Calculated properties

a-Ga-Zn-O (cation ratio Ga:Zn = 2:1), Zn atom (neighbours O at 1.94, 1.95 and 2.00 Å; nearest metal Ga at 2.94 Å; 2.58 Å from the defect) at an O vacancy (charge +1; the missing O was bonded to 2 Ga and 2 Zn; nearest metals Ga at 2.2 Å, Ga at 2.3 Å, Zn at 2.4 Å, Zn at 2.6 Å and Ga at 3.5 Å)
functional: LAK on r2SCAN geometries
remark: a learned potential made the glass; this form is never the stable one in HSE06
integrated s spin density within the atom's PAW sphere: 0.016 electrons
n$_{p}$↑ − n$_{p}$↓ within the atomic PAW sphere: 0.022 electrons
on-site d spin population (PAW sphere): 0.015 electrons

amorphous InGaZnO4 of low density (5.24 g/cm³), In atom (neighbours O at 2.08, 2.14, 2.26 and 2.31 Å; nearest metal Zn at 3.21 Å; 1.8 Å from the defect) with the most spin in its sphere at an O vacancy (charge +1; the missing O was bonded to 1 In, 1 Ga and 1 Zn; nearest metals In at 1.8 Å, Zn at 2.1 Å, Ga at 2.8 Å, In at 3.0 Å and Ga at 3.3 Å)
functional: DFT (r2SCAN)
remark: a learned potential made the glass; this form is never the stable one in HSE06
integrated s spin density within the atom's PAW sphere: 0.156 electrons
n$_{p}$↑ − n$_{p}$↓ within the atomic PAW sphere: 0.088 electrons
on-site d spin population (PAW sphere): 0.002 electrons

amorphous 2:1:2 indium-gallium-zinc oxide, O atom (neighbours Ga at 1.91 Å (which has 5 O), Zn at 1.92 Å (4 O), In at 2.06 Å (5 O); 2.33 Å from the defect) at interstitial H (charge 0; as H on metal; nearest metals Zn at 1.7 Å, Zn at 1.8 Å, In at 2.9 Å, In at 3.3 Å and In at 3.5 Å)
functional: LAK on r2SCAN geometries
remark: a learned potential made the glass; the structure isn't a minimum in HSE06; this form is never the stable one in HSE06
integrated s spin density within the atom's PAW sphere: 0.006 electrons
n$_{p}$↑ − n$_{p}$↓ within the atomic PAW sphere: 0.115 electrons

a-In-Zn-O (cation ratio In:Zn = 5:1), Zn atom (neighbours O at 1.98, 1.99, 2.09, 2.10 and 2.11 Å; nearest metal Zn at 2.86 Å; 4.25 Å from the defect) at an O vacancy holding two H (charge +1; as two H on metals; the missing O was bonded to 3 In; nearest metals In at 2.1 Å, In at 2.1 Å, In at 2.2 Å, Zn at 3.3 Å and Zn at 3.4 Å)
functional: LAK on r2SCAN geometries
remark: a learned potential made the glass; the structure isn't a minimum in HSE06; this form is never the stable one in HSE06
integrated s spin density within the atom's PAW sphere: -0.005 electrons
n$_{p}$↑ − n$_{p}$↓ within the atomic PAW sphere: 0.000 electrons
on-site d spin population (PAW sphere): 0.033 electrons

amorphous In-Ga-Zn oxide (In:Ga:Zn = 1:2:1), In atom (neighbours O at 2.12, 2.13 and 2.14 Å; nearest metal In at 3.14 Å; 1.74 Å from the defect) with the most spin in its sphere at an O vacancy (charge +1; the missing O was bonded to 1 In and 2 Ga; nearest metals In at 1.7 Å, Ga at 2.0 Å, Ga at 2.0 Å, Ga at 3.6 Å and Ga at 3.8 Å)
functional: DFT (r2SCAN)
remark: a learned potential made the glass; this form is never the stable one in HSE06
integrated s spin density within the atom's PAW sphere: 0.185 electrons
n$_{p}$↑ − n$_{p}$↓ within the atomic PAW sphere: 0.098 electrons
on-site d spin population (PAW sphere): -0.003 electrons

amorphous In-Ga oxide (In:Ga = 2:1), In atom (neighbours O at 2.06, 2.09, 2.13, 2.15 and 2.18 Å; nearest metal Ga at 2.88 Å; 4.7 Å from the defect) at an O vacancy holding one H (charge 0; as H on metal; the missing O was bonded to 2 In and 1 Ga; nearest metals In at 1.9 Å, In at 2.0 Å, Ga at 2.7 Å, In at 3.4 Å and In at 3.6 Å)
functional: DFT (r2SCAN)
remark: a learned potential made the glass; it may ionize in a larger cell; this form is never the stable one in HSE06
integrated s spin density within the atom's PAW sphere: 0.004 electrons
n$_{p}$↑ − n$_{p}$↓ within the atomic PAW sphere: 0.000 electrons
on-site d spin population (PAW sphere): 0.001 electrons

amorphous 1:3:6 indium-gallium-zinc oxide, O atom (neighbours Ga at 1.86 Å (which has 3 O), Zn at 2.01 Å (5 O), Zn at 2.05 Å (4 O), Zn at 2.20 Å (4 O); 1.71 Å from the defect) at an O vacancy holding one H (charge 0; as H on metal; the missing O was bonded to 1 Ga and 3 Zn; nearest metals Zn at 1.5 Å, Ga at 2.1 Å, Zn at 2.6 Å, Zn at 3.1 Å and Ga at 3.2 Å)
functional: DFT (r2SCAN)
remark: a learned potential made the glass; this form is never the stable one in HSE06
integrated s spin density within the atom's PAW sphere: 0.004 electrons
n$_{p}$↑ − n$_{p}$↓ within the atomic PAW sphere: 0.084 electrons

Ga$_{2}$O$_{3}$ in the amorphous state, Ga atom (neighbours O at 1.89, 1.92 and 2.01 Å; nearest metal Ga at 2.89 Å; 1.85 Å from the defect) with the most spin in its sphere at an O vacancy (charge +1; the missing O was bonded to 2 Ga; nearest metals Ga at 1.9 Å, Ga at 2.9 Å, Ga at 3.1 Å, Ga at 3.4 Å and Ga at 3.5 Å)
functional: DFT (r2SCAN)
remark: a learned potential made the glass; this form is never the stable one in HSE06
integrated s spin density within the atom's PAW sphere: 0.242 electrons
n$_{p}$↑ − n$_{p}$↓ within the atomic PAW sphere: 0.139 electrons
on-site d spin population (PAW sphere): -0.004 electrons

a-Ga-Zn-O (cation ratio Ga:Zn = 1:2), Ga atom (neighbours O at 1.82, 1.87 and 1.90 Å; nearest metal Zn at 2.74 Å; 2.55 Å from the defect) with the most spin in its sphere at interstitial H (charge 0; as a hydroxyl; nearest metals Ga at 2.4 Å, Zn at 2.5 Å, Ga at 2.6 Å, Zn at 2.7 Å and Zn at 2.8 Å)
functional: HSE06 on r2SCAN geometries
remark: a learned potential made the glass; this form is never the stable one in HSE06
integrated s spin density within the atom's PAW sphere: 0.096 electrons
n$_{p}$↑ − n$_{p}$↓ within the atomic PAW sphere: 0.100 electrons
on-site d spin population (PAW sphere): 0.014 electrons

amorphous 4:2:3 indium-gallium-zinc oxide, In atom (neighbours O at 2.05, 2.11, 2.12, 2.19 and 2.28 Å; nearest metal In at 3.06 Å; 4.38 Å from the defect) at an O vacancy (charge +1; the missing O was bonded to 1 In and 2 Ga; nearest metals Ga at 1.8 Å, In at 1.9 Å, Ga at 2.9 Å, In at 3.0 Å and Zn at 3.3 Å)
functional: HSE06 on r2SCAN geometries
remark: a learned potential made the glass; this form is never the stable one in HSE06
integrated s spin density within the atom's PAW sphere: 0.003 electrons
n$_{p}$↑ − n$_{p}$↓ within the atomic PAW sphere: 0.002 electrons
on-site d spin population (PAW sphere): 0.001 electrons

a-In-Ga-O (cation ratio In:Ga = 1:2), O atom (neighbours Ga at 1.84 Å (which has 3 O), Ga at 1.88 Å (4 O), Ga at 2.01 Å (5 O); 3.0 Å from the defect) at an O vacancy (charge +1; the missing O was bonded to 3 Ga; nearest metals Ga at 2.0 Å, Ga at 2.1 Å, Ga at 2.4 Å, Ga at 2.8 Å and Ga at 3.3 Å)
functional: LAK on r2SCAN geometries
remark: a learned potential made the glass; this form is never the stable one in HSE06
integrated s spin density within the atom's PAW sphere: 0.005 electrons
n$_{p}$↑ − n$_{p}$↓ within the atomic PAW sphere: 0.042 electrons

amorphous 3:2:1 indium-gallium-zinc oxide, In atom (neighbours O at 2.11, 2.14, 2.19, 2.20, 2.21 and 2.38 Å; nearest metal Zn at 2.97 Å; 5.03 Å from the defect) at an O vacancy (charge +1; the missing O was bonded to 2 In and 2 Ga; nearest metals In at 2.1 Å, Ga at 2.3 Å, In at 2.3 Å, Ga at 2.4 Å and In at 3.0 Å)
functional: DFT (r2SCAN)
remark: a learned potential made the glass; it may ionize in a larger cell; this form is never the stable one in HSE06
integrated s spin density within the atom's PAW sphere: 0.007 electrons
n$_{p}$↑ − n$_{p}$↓ within the atomic PAW sphere: 0.001 electrons
on-site d spin population (PAW sphere): 0.000 electrons

a-In-Zn-O (cation ratio In:Zn = 1:5), O atom (neighbours Zn at 1.92 Å (which has 4 O), Zn at 1.99 Å (4 O), Zn at 2.01 Å (4 O), In at 2.21 Å (5 O); 2.47 Å from the defect) at interstitial H (charge 0; as H on metal; nearest metals Zn at 1.7 Å, Zn at 1.8 Å, Zn at 2.9 Å, Zn at 3.2 Å and Zn at 3.2 Å)
functional: LAK on r2SCAN geometries
remark: a learned potential made the glass; this form is never the stable one in HSE06
integrated s spin density within the atom's PAW sphere: 0.004 electrons
n$_{p}$↑ − n$_{p}$↓ within the atomic PAW sphere: 0.087 electrons

amorphous 2:1:1 indium-gallium-zinc oxide, In atom (neighbours O at 2.14, 2.19, 2.20, 2.22, 2.31 and 2.34 Å; nearest metal In at 3.30 Å; 4.3 Å from the defect) at an O vacancy (charge +1; the missing O was bonded to 3 In and 1 Zn; nearest metals In at 1.9 Å, Zn at 2.2 Å, In at 2.3 Å, In at 2.4 Å and Ga at 3.3 Å)
functional: DFT (r2SCAN)
remark: a learned potential made the glass; this form is never the stable one in HSE06
integrated s spin density within the atom's PAW sphere: 0.003 electrons
n$_{p}$↑ − n$_{p}$↓ within the atomic PAW sphere: 0.003 electrons
on-site d spin population (PAW sphere): 0.001 electrons

amorphous Ga-Zn oxide (Ga:Zn = 1:1), Zn atom (neighbours O at 1.92, 1.94, 2.08 and 2.30 Å; nearest metal Ga at 2.79 Å; 5.45 Å from the defect) at an O vacancy holding one H (charge 0; as H on metal; the missing O was bonded to 2 Ga and 1 Zn; nearest metals Zn at 1.8 Å, Ga at 1.9 Å, Zn at 2.5 Å, Ga at 2.8 Å and Ga at 3.3 Å)
functional: LAK on r2SCAN geometries
remark: a learned potential made the glass; this form is never the stable one in HSE06
integrated s spin density within the atom's PAW sphere: 0.002 electrons
n$_{p}$↑ − n$_{p}$↓ within the atomic PAW sphere: 0.012 electrons
on-site d spin population (PAW sphere): 0.029 electrons

a-In-Ga-O (cation ratio In:Ga = 1:5), In atom (neighbours O at 2.04, 2.06, 2.10, 2.18 and 2.30 Å; nearest metal Ga at 3.25 Å; 5.19 Å from the defect) at an O vacancy (charge +1; the missing O was bonded to 1 In and 2 Ga; nearest metals Ga at 1.5 Å, Ga at 2.0 Å, In at 2.5 Å, Ga at 3.3 Å and Ga at 3.6 Å)
functional: HSE06 on r2SCAN geometries
remark: a learned potential made the glass; this form is never the stable one in HSE06
integrated s spin density within the atom's PAW sphere: 0.005 electrons
n$_{p}$↑ − n$_{p}$↓ within the atomic PAW sphere: 0.002 electrons
on-site d spin population (PAW sphere): 0.000 electrons

amorphous 3:1:2 indium-gallium-zinc oxide, O atom (neighbours Zn at 1.99 Å (which has 4 O), Zn at 2.01 Å (5 O), In at 2.08 Å (6 O), Zn at 2.10 Å (5 O); H at 2.04 Å; 2.04 Å from the defect) at interstitial H (charge 0; as H on metal; nearest metals Zn at 1.7 Å, Zn at 1.9 Å, Zn at 2.7 Å, In at 3.0 Å and Zn at 3.1 Å)
functional: HSE06 on r2SCAN geometries
remark: a learned potential made the glass; the structure isn't a minimum in HSE06; this form is never the stable one in HSE06
integrated s spin density within the atom's PAW sphere: 0.009 electrons
n$_{p}$↑ − n$_{p}$↓ within the atomic PAW sphere: 0.103 electrons

amorphous 2:3:1 indium-gallium-zinc oxide, Ga atom (neighbours O at 1.78, 1.82 and 1.91 Å; nearest metal In at 3.09 Å; 1.77 Å from the defect) at an O vacancy (charge +1; the missing O was bonded to 2 In and 1 Ga; nearest metals In at 1.7 Å, Ga at 1.8 Å, In at 2.5 Å, Ga at 2.9 Å and Zn at 3.0 Å)
functional: HSE06 on r2SCAN geometries
remark: a learned potential made the glass; this form is never the stable one in HSE06
integrated s spin density within the atom's PAW sphere: 0.038 electrons
n$_{p}$↑ − n$_{p}$↓ within the atomic PAW sphere: 0.071 electrons
on-site d spin population (PAW sphere): 0.015 electrons

amorphous 1:3:2 indium-gallium-zinc oxide, Ga atom (neighbours O at 1.85, 1.86, 1.88 and 1.90 Å; nearest metal Zn at 2.83 Å; 4.6 Å from the defect) at an O vacancy (charge +1; the missing O was bonded to 1 In and 2 Ga; nearest metals In at 2.1 Å, Ga at 2.1 Å, Ga at 2.8 Å, Ga at 3.2 Å and Ga at 3.3 Å)
functional: DFT (r2SCAN)
remark: a learned potential made the glass; it may ionize in a larger cell; this form is never the stable one in HSE06
integrated s spin density within the atom's PAW sphere: 0.009 electrons
n$_{p}$↑ − n$_{p}$↓ within the atomic PAW sphere: 0.006 electrons
on-site d spin population (PAW sphere): 0.002 electrons

amorphous 3:1:1 indium-gallium-zinc oxide, In atom (neighbours O at 1.97, 2.04, 2.09 and 2.10 Å; nearest metal In at 3.06 Å; 2.56 Å from the defect) at an O vacancy (charge +1; the missing O was bonded to 4 In; nearest metals In at 2.1 Å, In at 2.2 Å, In at 2.6 Å, In at 2.6 Å and In at 3.7 Å)
functional: DFT (r2SCAN)
remark: a learned potential made the glass; it may ionize in a larger cell; this form is never the stable one in HSE06
integrated s spin density within the atom's PAW sphere: 0.004 electrons
n$_{p}$↑ − n$_{p}$↓ within the atomic PAW sphere: -0.001 electrons
on-site d spin population (PAW sphere): 0.000 electrons

amorphous 1:4:1 indium-gallium-zinc oxide, Ga atom (neighbours O at 1.90, 1.94, 1.99 and 2.03 Å; nearest metal In at 3.03 Å; 1.85 Å from the defect) with the most spin in its sphere at an O vacancy (charge +1; the missing O was bonded to 2 Ga; nearest metals Ga at 1.9 Å, Ga at 2.4 Å, Zn at 2.7 Å, Ga at 2.9 Å and Zn at 3.0 Å)
functional: LAK on r2SCAN geometries
remark: a learned potential made the glass; this form is never the stable one in HSE06
integrated s spin density within the atom's PAW sphere: 0.127 electrons
n$_{p}$↑ − n$_{p}$↓ within the atomic PAW sphere: 0.091 electrons
on-site d spin population (PAW sphere): 0.004 electrons

a-Ga-Zn-O (cation ratio Ga:Zn = 1:5), Zn atom (neighbours O at 1.93, 1.93 and 1.94 Å; nearest metal Zn at 2.88 Å; 1.83 Å from the defect) at an O vacancy (charge +1; the missing O was bonded to 4 Zn; nearest metals Zn at 1.8 Å, Zn at 2.1 Å, Zn at 2.3 Å, Zn at 2.5 Å and Zn at 3.4 Å)
functional: DFT (r2SCAN)
remark: a learned potential made the glass; this form is never the stable one in HSE06
integrated s spin density within the atom's PAW sphere: 0.019 electrons
n$_{p}$↑ − n$_{p}$↓ within the atomic PAW sphere: 0.025 electrons
on-site d spin population (PAW sphere): 0.015 electrons

a-Ga-Zn-O (cation ratio Ga:Zn = 5:1), Ga atom (neighbours O at 1.87, 1.89, 1.92, 1.95 and 1.97 Å; nearest metal Ga at 2.82 Å; 4.1 Å from the defect) at an O vacancy (charge +1; the missing O was bonded to 3 Ga; nearest metals Ga at 2.0 Å, Ga at 2.4 Å, Ga at 2.5 Å, Ga at 3.1 Å and Zn at 3.5 Å)
functional: LAK on r2SCAN geometries
remark: a learned potential made the glass; this form is never the stable one in HSE06
integrated s spin density within the atom's PAW sphere: 0.002 electrons
n$_{p}$↑ − n$_{p}$↓ within the atomic PAW sphere: 0.000 electrons
on-site d spin population (PAW sphere): 0.001 electrons

amorphous 2:1:3 indium-gallium-zinc oxide, In atom (neighbours O at 2.06, 2.16, 2.16, 2.20 and 2.21 Å; nearest metal Zn at 2.99 Å; 4.58 Å from the defect) at an O vacancy (charge +1; the missing O was bonded to 2 In and 2 Zn; nearest metals Zn at 2.0 Å, In at 2.0 Å, In at 2.4 Å, Zn at 2.8 Å and In at 3.4 Å)
functional: HSE06 on r2SCAN geometries
remark: a learned potential made the glass; it may ionize in a larger cell; this form is never the stable one in HSE06
integrated s spin density within the atom's PAW sphere: 0.002 electrons
n$_{p}$↑ − n$_{p}$↓ within the atomic PAW sphere: 0.000 electrons
on-site d spin population (PAW sphere): 0.000 electrons